BaLi2SiS3Se in P1 was studied in r2SCAN, where its onset energy of strong light absorption (abs. coeff. 10/μm) equals 4.351 eV, its R at 589 nm equals 15.31 %, its real part of the complex refractive index at 589 nm equals 2.286, its extinction coefficient at 589 nm equals 0.000, its real part of the complex refractive index at 193 nm equals 2.584 and its extinction coefficient at 193 nm equals 1.487.